Calculated properties

Formula; Symmetry; Case; Method; Remark; Result
polar Pca2₁ phase of HfO2 doped with N on 3.12% of anion sites and compensated by vacancies on 1.56% of O sites; -; (111) film at -2% biaxial strain, Hf32O61N2 cell; r2SCAN+rVV10; -; "density 10.718 g/cm3; effective polar phonon frequency 325 cm-1"
RuSi; Pm-3m; -; RPBE + defect scattering theory; "not checked against measurements; may not be converged with the cell's size"; "off-stoichiometry residual resistivity coefficient per at.% Ru excess, for Ru-rich material with V_Si vacancies at low defect concentration 16.0 μΩ cm; off-stoichiometry residual resistivity coefficient per at.% Si excess, for Si-rich material with V_Ru vacancies at low defect concentration 7.74 μΩ cm"
Ti5Si3; P63/mcm; lithium diffusion via vacancies, on Ti's site, paired with a vacancy of Ti, rich limits set by the pure elements or spontaneous vacancies, ignoring other compounds; optB86b-vdW on r2SCAN geometries; "the same calculation in r2SCAN missed its lab check; diffusion in real samples may be far faster"; "activation energy of diffusion with equilibrium vacancies, Ti-rich 5.17 eV; activation energy of diffusion with equilibrium vacancies, Si-rich 3.93 eV"
gas-phase reaction Si(NMe2)4 + HF → SiF(NMe2)3 + HNMe2; -; -; PBE0-D3(BJ); "not checked against measurements; the barrier from the reactants' complex may be much higher"; "enthalpy of activation at 298 K (one step, relative to separated reactants) 33.3 kJ mol⁻¹; activation entropy ΔS‡ at 298 K and 1 bar, elementary step, referenced to the isolated reactants -152 J/(mol K)"
gas-phase dissociation Si(O)HMe → Si(O)H + CH3; -; -; B2GP-PLYP-D3(BJ)//ωB97X-D3(BJ); not checked against measurements; BDE(0 K) 3.51 eV
solid CCl3F3Si (SMILES FC(F)(F)[Si](Cl)(Cl)Cl); -; molecular crystal, space group C2/m, 2 formula units per primitive cell; r2SCAN-D4//rev-vdW-DF2; "the same calculation in rev-vdW-DF2 missed its lab check on differences between like compounds; melting and decomposition are ignored"; "log₁₀[p_vap(-125 °C)/Pa] -0.9; log₁₀[p_vap(-75 °C)/Pa] 2.9; log₁₀[p_vap(-25 °C)/Pa] 5.1; log₁₀[p_vap(25 °C)/Pa] 6.6; sublimation point at 1 Torr 186 K"
Al-terminated Al3Ta(110) with subsurface interstitial B; -; 1.4 B atoms/nm², most stable site 2.15 to 5 Å deep; BEEF-vdW on rescaled rev-vdW-DF2 geometries; the same calculation in rev-vdW-DF2 missed its lab check on pure metals; "boron absorption energy (gas reference: BH3 minus 3/2 H2, negative for exothermic uptake) 0.43 eV; ΔE vs. B(ads) -0.33 eV"
gas-phase dissociative electron attachment e⁻ + (CH2SiCl2)2 → C2H4Cl3Si2⁻ (SMILES Cl[Si]1C[Si](Cl)(Cl)C1) + Cl; -; parent molecule: 1,1,3,3-tetrachloro-1,3-disilacyclobutane; B2GP-PLYP-D3(BJ)//ωB97X-D3(BJ); not checked against measurements; thermochemical threshold at 0 K 2.37 eV
SnH2 + H⁺ + 2e⁻ channel in the electron ionization of gas-phase SnH3; -; -; ωB97M-V//ωB97X-D3(BJ); not checked against measurements; thermochemical threshold at 0 K 15.49 eV
amorphous GaZnO_x (Ga/Zn = 2/1); -; "Ga atom (neighbours O at 1.86, 1.88, 1.93 and 1.97 Å; nearest metal Ga at 2.77 Å; 2.04 Å from the defect) at an O vacancy (charge +1; the missing O was bonded to 2 Ga and 2 Zn; nearest metals Ga at 1.8 Å, Ga at 2.0 Å, Zn at 2.5 Å, Zn at 2.5 Å and Zn at 2.8 Å)"; r2SCAN meta-GGA; "a learned potential made the glass; this form is never the stable one in HSE06"; "s-channel spin population in the atom's projector augmented-wave sphere 0.036 electrons; atomic p spin population (PAW sphere) 0.036 electrons; d spin density integrated over the atom's PAW sphere 0.011 electrons"
gas-phase ion-pair formation e⁻ + CF3CHFCF3 → i-C3F7⁺ + H⁻ + e⁻; -; parent molecule: 1,1,1,2,3,3,3-heptafluoropropane; B2GP-PLYP-D3(BJ)//ωB97X-D3(BJ); not checked against measurements; thermochemical threshold at 0 K 13.81 eV
a-Si3N4 with 4.3 NH2/nm² and 4.3 NH/nm²; -; "reaction N-[C3H7Cl2Si]* + MoO2Cl2 → N-MoOCl2(O[C3H7Cl2Si])* at a full inhibitor layer of trichloro(propyl)silane (bound by Si(nPr)Cl3 + H* → SiC3H7Cl2* + HCl; 2.6 per nm²), less one molecule per cell,, 1.16 nm² cell, gas at 10 Pa"; transition-state theory on r2SCAN+rVV10; "not checked against measurements; an unconfirmed saddle; its edge-sharing tetrahedra may be unusually reactive; one patch of a glass that a learned potential made; the slab has a lower form; with estimated vibrations"; "lg(A/s⁻¹) for the forward reaction of the adsorbed reactant, T = 400 °C 12.4; log10 of the first-order rate constant for reaction of the adsorbed species, in s⁻¹, at 400 °C -2.6"
polar orthorhombic (Pca21) Hf0.5Zr0.5O2; -; (001) film at 0% biaxial strain, one quasi-random Hf16Zr16O64 cell, single domain, axis 1 the long one and 3 along the polarization as counted from fluorite; DFT-LDA; not checked against measurements; "stiffness matrix element C44 92 GPa; stiffness matrix element C55 98 GPa; stiffness matrix element C66 138 GPa"
non-crystalline In–Ga–Zn oxide with [In]:[Ga]:[Zn] = 4:1:1; -; "O atom (bonded to 3 In and 1 Zn; 2.57 Å from the defect) at an O vacancy holding one H (charge -1; as H on metal; the missing O was bonded to 4 In; nearest metals Ga at 1.7 Å, In at 1.7 Å, In at 1.8 Å, In at 3.2 Å and Zn at 3.6 Å)"; r2SCAN meta-GGA; "not checked against measurements; a learned potential made the glass; it may ionize in a larger cell; metals trap two of the electrons, and in HSE06 such forms are almost never as stable as charge +1; without the cell's charged background, about 0.2 eV higher per unit of positive charge; with the core hole its sign may differ"; "initial-state O 1s binding energy relative to the average for oxygen in the defect-free film 0.03 eV; initial-state ΔBE(O 1s) vs. the same atom without the defect -0.10 eV"
fluorinated monoclinic ZrO2(-111), with 18.0 F per nm²; -; etch step *ZrF4 + HF(g) → *ZrF4-F + H (on 1 O) (HF splitting its H-F bond), at a site with one Zr that starts bonded to O at 1.97, O at 1.99, O at 2.24, F at 2.02, F at 2.07, F at 2.16 and F at 2.36 Å, 1.33 nm² cell; r2SCAN+rVV10; "the product is barely a minimum; the surface is metastable, as it has a lower form"; out-of-plane dipole change per cell with the reaction products still adsorbed (relative to the surface before reaction, positive outwards) -0.09 e Å
amorphous InGaO_x (In/Ga = 2/1); -; "O atom (neighbours In at 2.07 Å (which has 6 O), In at 2.20 Å (6 O), In at 2.24 Å (6 O), In at 2.42 Å (5 O); 2.53 Å from the defect) at an O vacancy (charge +1; the missing O was bonded to 2 In and 1 Ga; nearest metals Ga at 1.9 Å, In at 2.0 Å, In at 2.7 Å, In at 3.3 Å and In at 3.5 Å)"; r2SCAN meta-GGA; "a learned potential made the glass; it may ionize in a larger cell; this form is never the stable one in HSE06"; "s-channel spin population in the atom's projector augmented-wave sphere 0.006 electrons; atomic p spin population (PAW sphere) 0.044 electrons"